We ran optB88-vdW//rev-vdW-DF2 on the reaction Rh(Me-amd)* + O* → Rh* + CH3NC(CH3)(O)NCH3* on Rh(111) (Me-amd: N,N'-dimethylacetamidinate) (remark: the same calculation in rev-vdW-DF2 missed its lab check; the saddle is only one stage's, and another may be higher; the barrier may be too low, as DFT didn't follow the whole path; DFT didn't follow the whole path; the top lies below the separated reactants or products) and found that its activation barrier from the separately adsorbed reactants is 0.84 eV.
When the step in which adsorbed MoCl4 and adsorbed SiH3 react to give adsorbed MoCl3 and adsorbed SiH3Cl on Si-terminated tetragonal MoSi2(112) is calculated with RPBE//rev-vdW-DF2 (remark: further bonds break past the saddle), the activation barrier from the separately adsorbed reactants is 0.90 eV.
We ran RPBE//rev-vdW-DF2 on the reaction hfac* + HI* → Hhfac* + I* on Ir(111) (Hhfac: hexafluoroacetylacetone (enol), hfac: hexafluoroacetylacetonate) (remark: the top lies below the separated reactants or products) and found that its activation barrier from the separately adsorbed reactants is -0.09 eV.
We ran rev-vdW-DF2 on the reaction Al(C2H5)2* + TaI5* → Al(C2H5)2I* + TaI4* on Al-terminated Al3Ta(110) (remark: this method missed its lab check; a lower minimum lies just before the saddle; further bonds break past the saddle; the top lies below the separated reactants or products) and found that its activation barrier from the separately adsorbed reactants is -0.23 eV.
When *N2H4 + *Br → *NH2NH + *HBr on Mo(321) is calculated with rev-vdW-DF2 (remark: this method missed its lab check; a lower path, on which other bonds change too, may exist), the activation barrier from the separately adsorbed reactants is 2.01 eV.
We ran optB88-vdW//rev-vdW-DF2 on the step from cyclo[C(C(CH)(CH2))CCHC(CH3)CHCH]* and O* (initial state) to cyclo[C(C(CH)(CH2))CCHC(CH2)CHCH]* and OH* (final state) on the Ru(10-15) facet (remark: the same calculation in rev-vdW-DF2 missed its lab check) and found that its activation barrier from the separately adsorbed reactants is 1.73 eV.
When the reaction TiCpCl3* + Si* → TiCpCl2* + SiCl* on Si-terminated C54-TiSi2(111) is calculated with optB88-vdW//rev-vdW-DF2 (remark: the same calculation in rev-vdW-DF2 missed its lab check; the surface itself rearranges; the barrier may be too low, as DFT didn't follow the whole path; DFT didn't follow the whole path; the saddle is mainly another motion than the bond's breaking), the activation barrier from the separately adsorbed reactants is 0.64 eV.
When Al(N(CH3)2)3 + RhCl3 → Al(N(CH3)2)3Cl + RhCl2 (all species adsorbed, RhAl(110), Al/Rh termination) is calculated with optB88-vdW//rev-vdW-DF2 (remark: the same calculation in rev-vdW-DF2 missed its lab check; only an estimate, as no saddle converged), the activation barrier from the separately adsorbed reactants is 0.42 eV.